Computed values

SiH3N(CH3)2* dissociation to SiH2N(CH3)2* + H* on the Co/Si termination of CoSi(100), Cp-precovered at 1.9 nm⁻², cell cross-section 1.56 nm^2 | r2SCAN+rVV10//rev-vdW-DF2 (remark: the same calculation in rev-vdW-DF2 missed its lab check on clean surfaces' barriers; the slab's lower magnetic state isn't used) | apparent activation energy relative to the gas-phase reactant -2.10 eV
α-quartz SiO2 [P3221], Ge on Si's site next to interstitial Na, charge 0, spin 1/2, about C1 symmetry, nucleus: O with 1 Si at 1.60 Å, 1 Ge at 1.85 Å and 1 Na at 2.19 Å, 1.85 Å from the atom with the most spin | HSE (remark: this charge is never the stable one) | principal component of A(¹⁷O) with the smallest absolute value -27.1 MHz | ¹⁷O HFC principal value Aii (second largest in magnitude) -27.2 MHz | oxygen-17 hyperfine interaction tensor eigenvalue farthest from zero -41.7 MHz | core-polarization contribution to the ¹⁷O isotropic hyperfine coupling constant 3.06 MHz
wurtzite gallium(III) nitride, Sc_Ga-Zn_Ga, in the q = -1 charge state | r²SCAN (remark: such values missed their lab check, which had only other elements) | initial-state Ga 2p core-level binding energy shift relative to the pristine crystal for an atom 2.8 Å from the defect center -0.50 eV | Ga 2p ΔBE (initial state, defective minus perfect crystal, 2-atom average at 3.5 Å from the defect center) -0.47 eV | initial-state Ga 2p core-level binding energy shift relative to the pristine crystal for an atom 4.0 Å from the defect center -0.47 eV | Ga 2p ΔBE (initial state, defective minus perfect crystal, 2-atom average at 4.2 Å from the defect center) -0.46 eV | Ga 2p ΔBE (initial state, defective minus perfect crystal, 2-atom average at 4.6 Å from the defect center) -0.46 eV
w-aluminum nitride, Ga_Al-Vac_N, N↑ − N↓ equivalent to 0 μB at q = +3 and 1 μB at q = +2 | DD-r2SCAN (remark: such values missed their lab check) | reorganisation energy λ for q = +3, starting at the q = +2 equilibrium geometry 1.13 eV | dimensionless Huang–Rhys coupling constant S for the defect relaxing in charge state +3 from its charge +2 geometry 33 | 1D effective phonon energy ħΩ, charge +3, +3/+2 CCD 30 meV | reorganisation energy λ for q = +2, starting at the q = +3 equilibrium geometry 1.22 eV | dimensionless Huang–Rhys coupling constant S for the defect relaxing in charge state +2 from its charge +3 geometry 33 | 1D effective phonon energy ħΩ, charge +2, +3/+2 CCD 33 meV
MoCp(CO)2(NO) adsorbed on Mo(110) precovered with 6.8 O per nm², cell cross-section 1.75 nm^2 | rev-vdW-DF2 (remark: this method missed its lab check on clean surfaces; an adsorbed state may be short-lived; it may split as it lands) | adsorption energy penalty vs. the clean surface (positive = weaker binding) 0.73 eV
bare diamond(100), with symmetric dimers (2×1), Cl atom (bonded to Hf; Cl-Hf 2.31 Å; one of 2 alike) of intact adsorbed HfCl4, coverage 0.99 per nm² | r2SCAN on r2SCAN+rVV10 geometries (remark: a lower magnetic state wasn't used) | net Bader charge of the chlorine atom in the ground state -0.57 e | Bader atomic charge q(Cl) in the core-hole final state, hole charge counted 0.10 e | screening electrons gained by the adsorbate with the core hole (Bader count, which overstates charge transfer) 0.18
amorphous Ga-Zn mixed oxide with a molar Ga-to-Zn ratio of 1:2, Zn atom (neighbours O at 1.88 and 1.98 Å; H at 1.53 Å; nearest metal Zn at 3.15 Å; 1.53 Å from the defect) at an O vacancy with one H 2.4 Å away (charge -1; as H on metal; the missing O was bonded to 1 Ga and 3 Zn; the metals nearest to the vacant site are Zn at 1.6 Å, Ga at 1.8 Å, Zn at 2.0 Å, Zn at 2.5 Å and Zn at 3.5 Å) | LAK ΔSCF on r2SCAN geometries (remark: not checked against measurements; a learned potential made the glass; metals trap two of the electrons, and in HSE06 such forms are almost never as stable as charge +1; without the cell's charged background, about 0.2 eV higher per unit of positive charge) | zinc 2p core-level binding energy minus its mean value in the film without defects 0.16 eV
adsorbate-free In0.5Ga0.5As(110), etch step *GaF + HF(g) → *GaF-F + H (on 1 As) (HF splitting its H-F bond; once the site has reacted with 1 HF), supercell cross-section 1.46 nm² | r2SCAN+rVV10 (remark: the alloy is an ordered stand-in) | zero-point vibrational energy (ZPVE) correction to the barrier height from the adsorbed state -0.14 eV | ZPE correction to the transition-state energy relative to the separated reactants -0.08 eV | ZPE(adsorbed reactant state) − ZPE(separated reactants) 0.06 eV | vibrational zero-point correction to the product energy with respect to the infinitely separated reactants -0.01 eV
bare Si(100), with buckled dimers (p(2×2)), surface Si atom (bonded to 3 Si, and to Cl of the adsorbate; 0.3 Å below the adsorbate-free surface's top heavy atom; one of 2 alike) beside reacted WCl5 (split into Cl3W (on Si) and 2 × Cl (on Si)), coverage 0.85 per nm² | HSE06 ΔSCF on r2SCAN+rVV10 geometries (remark: its lab check passed, but had no case like this; other products may be lower) | Si 2p3/2 core ionization energy (relative to the vacuum level of the surface with no adsorbate, calibrated using one experimental peak) 105.21 eV | Si 2p3/2 BE shift from the substrate signal 0.92 eV
α-Al2O3 [R-3c], C on O's site next to Zn on Al's site, charge +2, spin 1/2, about C1 symmetry, nucleus: O with 1 C at 1.41 Å and 2 Al at 1.88 to 1.98 Å, 1.41 Å from the atom with the most spin | HSE | isotropic ¹⁷O hyperfine constant A_iso -10.3 MHz | anisotropic part b of the ¹⁷O hyperfine interaction (A∥ = a_iso + 2b) -15.5 MHz | ¹⁷O quadrupolar coupling constant CQ -7.92 MHz | asymmetry parameter η 0.14 | atomic spin population (Voronoi partitioning) 0.080 electrons | spin-up minus spin-down s occupation in the atom's PAW sphere 0.001 electrons
hydroxylated monoclinic HfO2(-111), with 2.3 terminal OH and 2.3 bridging OH per nm², reaction O-H* + TiF4 → O-TiF3* + HF (first ligand exchange), 1.31 nm² cell | r2SCAN+rVV10 (remark: charges from the smooth valence density) | Bader atomic charge on the reacting H centre at the saddle point 0.69 e | Bader atomic charge on the reacting Ti centre at the saddle point 2.38 e | Bader atomic charge on the reacting F centre at the saddle point -0.76 e
the reaction Ni(tmeda)Cl2* + AlH2* → Ni(tmeda)Cl* + AlH2Cl* on Al-terminated NiAl(100), tmeda: tetramethylethylenediamine | optB88-vdW//rev-vdW-DF2 (remark: the same calculation in rev-vdW-DF2 missed its lab check; the barrier may be too low, as DFT didn't follow the whole path; the barrier may be far too high, as the path may not begin at the reactant's lowest pose) | E_act vs. separately adsorbed reactants 0.87 eV
barium and tungsten co-doped Hf0.5Zr0.5O2, antipolar orthorhombic phase (Pbca), at 3.12% and 3.12% of cation sites, respectively, no applied stress, one SQS realization with cell contents Hf15Zr15BaWO64 | r2SCAN+rVV10 | effective coordination number of barium 7.0 | average bond length of Ba 2.503 angstrom | effective coordination number of hafnium 6.8 | average bond length of Hf 2.136 angstrom | effective coordination number of zirconium 6.7 | average bond length of Zr 2.147 angstrom
Mo3Si [Pm-3n], dissolved W, rich limits set by the pure elements or spontaneous vacancies, ignoring other compounds | r²SCAN (remark: not checked against measurements) | equilibrium Ea for interstitial diffusion from the ground-state site, Mo-rich 9.01 eV | equilibrium Ea for interstitial diffusion from the ground-state site, Si-rich 9.45 eV
the reaction SiH3CH3* → SiH2CH3* + H* on Si-terminated CoSi2(111) precovered with 1.8 PF3 per nm², 1.12 nm² cell | optB88-vdW//rev-vdW-DF2 (remark: the same calculation in rev-vdW-DF2 missed its lab check on clean surfaces' barriers) | activation barrier relative to the adsorbed reactant 0.57 eV | reverse activation energy relative to the separately adsorbed products 1.12 eV | change in transition-state energy from the clean surface, with both energies relative to the gas -0.01 eV
hexagonal osmium (Os) [P63/mmc], sheared along [1-100] on (0001), cell otherwise free to relax | r²SCAN | true stress in shear at 1.4% strain 3.86 GPa | true stress in shear at 3.5% strain 9.51 GPa | true stress in shear at 7% strain 17.9 GPa | true stress in shear at 10.5% strain 23.8 GPa | true stress in shear at 12.2% strain 24.9 GPa | true stress in shear at 14% strain 24.0 GPa
monoclinic ZrO2 [P21/c], Si on Zr's site next to Sr on Zr's site, charge -2, C1 symmetry, local vibrational mode: the 2nd highest of 3, mainly a stretch of O-Si | r²SCAN (remark: its lab check passed, but had no case like this; the structure may be metastable in r2SCAN) | ²⁸Si→³⁰Si isotope shift of the harmonic frequency for the defect's Si atom -8.9 cm^-1 | harmonic wavenumber shift Δν for ¹⁸O-for-¹⁶O substitution at one oxygen atom 1.63 Å from the defect's silicon -27.8 cm^-1
amorphous Ga-Zn mixed oxide with a molar Ga-to-Zn ratio of 1:5, O atom (bonded to 4 Zn at 1.93 to 1.97 Å), defect-free quenched configuration #7 | r²SCAN (remark: such values missed their lab check; a learned potential made the glass) | ¹⁷O quadrupolar coupling constant C_Q 1.06 MHz | electric field gradient asymmetry parameter 0.32
Zr-O bond scission of Zr(OSiH3)2(OH)-OSiH3 by water in aqueous solution, as a cluster model of Zr silicate, +3 explicit H2O, pure H2O, hydrolysis | LC-ωPBE-D3(BJ)/SMD//B3LYP-D4 (remark: this method missed its lab check; includes the metal's uptake of water; the metal may hold too few waters; forms with a further bridge, which can be much lower, were left out) | Gibbs energy change ΔG for forming the prereaction complex from the separated reactants at 25 °C -25.7 kJ mol⁻¹ | ΔGTS relative to the free reactants for Zr–O bond scission at 25 °C 21.9 kJ mol⁻¹ | relative Gibbs energy of the post-reaction complex (25 °C, separated reactants as zero) -3.3 kJ mol⁻¹
C-substituted perovskite BaZrO3 (1 C on Zr sites per 8 formula units), stress-free, space group Cm, pseudocubic axes a ≤ b ≤ c | GGA-PBEsol (remark: the same calculation in r2SCAN+rVV10 missed its lab check; the cell is polar, so this may be a frozen ferroelectric's response) | soft-mode frequency ωs in the a direction 113 cm^-1 | soft TO mode frequency for E ∥ b 115 cm^-1 | soft-mode frequency ωs in the c direction 115 cm^-1 | soft-mode fraction of the ionic dielectric constant along a 0.21 | Δε_soft/ε_ion along b 0.10 | relative contribution of the soft mode to the lattice dielectric constant along c 0.10
ZB gallium(III) arsenide, As_i center, total magnetic moment 0 μB for q = +1 and 1 μB for q = 0, metastable configuration at q = +1 | r²SCAN (remark: such barriers missed their lab check, and real ones can be far lower) | classical electron trapping barrier from configuration-coordinate potential energy curves, defect charge +1 before capture 0.57 eV | Marcus electron-capture barrier, q = +1 0.73 eV | classical activation energy for hole capture at charge 0, from the CC diagram 0.00 eV | Marcus-theory energy barrier to hole capture, initial charge 0 0.00 eV
Sc diffusion along the coincidence interface of Ru(0001) with Ti-terminated TiN(111), 16:13 supercell match, relative rotation 13.9°, with the strain (0.3% and 0.3%) applied to TiN | RPBE (remark: the same calculation in r2SCAN missed its lab check; an idealized interface) | Q along [2-1-10] (formation + migration) 3.71 eV | Q along [01-10] (formation + migration) 3.71 eV | change in diffusion activation energy from bulk to boundary (direction of lowest activation energy) -0.75 eV | activation energy in the easiest direction minus the bulk value, plus the segregation energy -1.06 eV
fivefold-coordinated site on GaF3(01-12), reaction Ga(tfac)3* → Ga vacancy + Ga(tfac)3(g) (tfac = trifluoroacetylacetonate) at a top Ga atom (originally bonded to 5 F), 2.01 nm^2 surface supercell | ωB97M-V//r2SCAN+rVV10 (remark: not checked against measurements; a state may be metastable) | ΔE_des of the etch product 3.00 eV
pre-reaction complex of the gas-phase protolysis RhCl3 + CH3CH(CH3)OH → Rh(CH3CH(CH3)O)Cl2 + HCl, singlet state | r2SCAN-D4//ωB97X-D3(BJ) (remark: not checked against measurements; a ground state's spin is unsure) | relative enthalpy ΔH at 298 K (isolated reactants taken as zero) -111.0 kJ mol⁻¹